Zr3Ti2Ag in P4/mmm, #123 / PBEsol+DMFT / maximum PM-phase persistent d-shell moment: 0.154 μB / largest instantaneous d-shell moment m_inst: 1.645 μB / quasiparticle mass enhancement: 1.081
Co3Ag2Al(100) surface in C2/m, #12, thickness t = 8.1 Å / PBEsol+DMFT / maximum PM-phase persistent d-shell moment: 1.347 μB / largest instantaneous d-shell moment m_inst: 1.740 μB / quasiparticle mass enhancement: 3.693
Ti2Ir2CoCuAl2 in P-4m2, #115, neutral V_{Ir} (site 2 of 2), simulation box of 32 atoms / PBEsol+DMFT / maximum PM-phase persistent d-shell moment: 0.896 μB / largest instantaneous d-shell moment m_inst: 1.578 μB
Sc3Co2Al4 in P-6, #174, Ga_{Al} (8-fold site), on 1 of 12 sublattice sites / PBEsol+DMFT / maximum PM-phase persistent d-shell moment: 0.397 μB / largest instantaneous d-shell moment m_inst: 1.434 μB
Nb2CN in P6_3/mmc, #194, P_{C}, on 1 of 8 sublattice sites / PBEsol+DMFT / maximum PM-phase persistent d-shell moment: 0.078 μB / largest instantaneous d-shell moment m_inst: 1.655 μB
PtCu2, (001)-oriented slab, ~11 Å thick, outermost Cu replaced by Fe / PBEsol+DMFT / maximum PM-phase persistent d-shell moment: 2.905 μB / largest instantaneous d-shell moment m_inst: 2.993 μB
NbMnFeAl in F-43m, #216, vanadium incorporated on the Nb sublattice, on 1 of 8 sublattice sites / PBEsol+DMFT / maximum PM-phase persistent d-shell moment: 1.501 μB / largest instantaneous d-shell moment m_inst: 2.406 μB
ordered W0.25Mo0.75S1.5Te0.5 in P3m1, #156, Fe_{Mo} (site 3 of 3), with 8.33% iron / PBEsol+DMFT / maximum PM-phase persistent d-shell moment: 1.793 μB / largest instantaneous d-shell moment m_inst: 2.495 μB
MnPtCu2 in P4/mmm, #123, Zn_{Pt}, on 1 of 8 sublattice sites / PBEsol+DMFT / maximum PM-phase persistent d-shell moment: 3.833 μB / largest instantaneous d-shell moment m_inst: 3.932 μB
Ti2CAs in R-3m, Mn substituting for Ti, 1 in 14 / PBEsol+DMFT / maximum PM-phase persistent d-shell moment: 0.658 μB / largest instantaneous d-shell moment m_inst: 2.090 μB
cubic BaNbO3, Al_{Nb}, on 1 of 7 sublattice sites / PBEsol+DMFT / maximum PM-phase persistent d-shell moment: 0.154 μB / largest instantaneous d-shell moment m_inst: 1.463 μB
corundum-type Ti2O3 in R-3c, #167 / PBEsol+DMFT / maximum PM-phase persistent d-shell moment: 0.162 μB / largest instantaneous d-shell moment m_inst: 1.330 μB
CaRuPb2O6 in P2_1/c, #14, neutral V_{Pb}, simulation box of 40 atoms / PBEsol+DMFT / maximum PM-phase persistent d-shell moment: 1.152 μB / largest instantaneous d-shell moment m_inst: 1.969 μB
Ca2RhZn3(10-10) surface in P6_3/mmc, #194, thickness t = 4.6 Å / PBEsol+DMFT / maximum PM-phase persistent d-shell moment: 0.019 μB / largest instantaneous d-shell moment m_inst: 0.947 μB / quasiparticle mass enhancement: 1.022
ScNi2Ge2 in I4/mmm, (100) surface, 3.9 Å film / PBEsol+DMFT / maximum PM-phase persistent d-shell moment: 0.047 μB / largest instantaneous d-shell moment m_inst: 0.984 μB / quasiparticle mass enhancement: 1.147
Ta2VO6(100) surface in P4_2/mnm, #136, thickness t = 4.8 Å / PBEsol+DMFT (remark: not the ground state) / maximum PM-phase persistent d-shell moment: 2.868 μB / largest instantaneous d-shell moment m_inst: 2.965 μB
Fe6GaGe in P-6m2, #187 / PBEsol+DMFT / maximum PM-phase persistent d-shell moment: 1.395 μB / largest instantaneous d-shell moment m_inst: 2.146 μB
HfScMn4Al8 in P4/mmm, #123 / PBEsol+DMFT / maximum PM-phase persistent d-shell moment: 1.689 μB / largest instantaneous d-shell moment m_inst: 2.506 μB / quasiparticle mass enhancement: 3.048
LaCuO3 in R-3c, #167, Ba_{La}, on 1 of 8 sublattice sites / PBEsol+DMFT / maximum PM-phase persistent d-shell moment: 0.063 μB / largest instantaneous d-shell moment m_inst: 0.933 μB
Ta2MnSe4 in P-1, #2, neutral V_{Mn}, simulation box of 28 atoms / PBEsol+DMFT / maximum PM-phase persistent d-shell moment: 4.088 μB / largest instantaneous d-shell moment m_inst: 4.168 μB
Mn2ZnGa in P4/mmm, #123, Al_{Ga}, on 1 of 8 sublattice sites / PBEsol+DMFT / maximum PM-phase persistent d-shell moment: 2.995 μB / largest instantaneous d-shell moment m_inst: 3.267 μB
Ta2Co in I4/mcm / PBEsol+DMFT / maximum PM-phase persistent d-shell moment: 0.077 μB / largest instantaneous d-shell moment m_inst: 1.435 μB
K2MnH6 in Fm-3m, (110) surface, 11.4 Å film / PBEsol+DMFT / maximum PM-phase persistent d-shell moment: 3.272 μB / largest instantaneous d-shell moment m_inst: 3.431 μB
Mo2CrRuN4(10-10) surface in P-3m1, #164, thickness t = 9.7 Å / PBEsol+DMFT / maximum PM-phase persistent d-shell moment: 1.020 μB / largest instantaneous d-shell moment m_inst: 2.169 μB / quasiparticle mass enhancement: 1.523
CaNb6Sn6 in P6/mmm, #191, Cd_{Sn} (site 1 of 3), on 1 of 12 sublattice sites / PBEsol+DMFT / maximum PM-phase persistent d-shell moment: 0.149 μB / largest instantaneous d-shell moment m_inst: 1.760 μB
MoMnAs in F-43m, #216 / PBEsol+DMFT / maximum PM-phase persistent d-shell moment: 0.099 μB / largest instantaneous d-shell moment m_inst: 1.881 μB / quasiparticle mass enhancement: 1.257
Zr2MnPt9 in P4/mmm, neutral N interstitial, 24-atom cell / PBEsol+DMFT / maximum PM-phase persistent d-shell moment: 4.021 μB / largest instantaneous d-shell moment m_inst: 4.117 μB
CoAgCu6 in P4/mmm, #123, neutral Co_{Ag}, simulation box of 32 atoms / PBEsol+DMFT / maximum PM-phase persistent d-shell moment: 1.442 μB / largest instantaneous d-shell moment m_inst: 1.759 μB
FeB-type TiB, F_{B}, on 1 of 16 sublattice sites / PBEsol+DMFT / maximum PM-phase persistent d-shell moment: 0.136 μB / largest instantaneous d-shell moment m_inst: 1.586 μB
MnFeAl2 in I-4m2, (100) surface, 7.2 Å film / PBEsol+DMFT / maximum PM-phase persistent d-shell moment: 3.487 μB / largest instantaneous d-shell moment m_inst: 3.628 μB
TaMn2S6 in C2/m, #12, neutral V_{Mn}, simulation box of 27 atoms / PBEsol+DMFT / maximum PM-phase persistent d-shell moment: 2.922 μB / largest instantaneous d-shell moment m_inst: 3.190 μB
SrCr2P2 in I4/mmm, #139, Zr_{Sr}, on 1 of 5 sublattice sites / PBEsol+DMFT / maximum PM-phase persistent d-shell moment: 1.227 μB / largest instantaneous d-shell moment m_inst: 2.308 μB